With r2SCAN + Landauer transport, we obtain for the asymmetric 96° grain boundary (1 -13 4)/(-1 5 5) in C49 ZrSi2 (remark: this method missed its lab check on pure metals' clean boundaries; may not be converged) a specific resistance of 3.32 fΩ m², a mean electron reflection probability (incident from the (1 -13 4) grain) of 50.6 %, a mean electron reflection probability (incident from the (-1 5 5) grain) of 55.6 % and a Landauer conductance per area of 0.1601 ×10¹⁵ S/m². Calculations on the cubic AlPd (2 0 1) surface (space group P213) (outer planes as cut: Pd/Al/Al/Al at depths of 0.0/0.2/0.5/0.9 Å) with optB88-vdW//rev-vdW-DF2 (remark: not checked against measurements) yield a surface energy (at mid-range chemical potentials) of 1.77 J/m2. With transition-state theory on PBE0-D3(BJ), we obtain for the gas-phase reaction Zr(NHMe)(NMe2)3 → ZrH(NMe2)3 + HN=CH2 (remark: not checked against measurements; the saddle lies below the separated products) a log10 of the high-pressure rate constant in s⁻¹ (200 °C) of -8.0, a log10 of the high-pressure rate constant in s⁻¹ (300 °C) of -4.4 and a log10 of the high-pressure rate constant in s⁻¹ (400 °C) of -1.8. With r2SCAN-D4/SMD//B3LYP-D4, we obtain for the aqueous oxidation of the Si-Si bond of Si(OSiH3)(SiH3)(OH)-SiH3 (a cluster model of silicon with oxygen) by H2O2 (microsolvated by 3 additional H2O, c(etchant) = 1 mol/L, oxidation in multiple steps) (remark: this method missed its lab check; the change with temperature is unreliable) a log10 of the Eyring rate per bond in s⁻¹ (80 °C, 1 mol/L of etchant) of 2.2.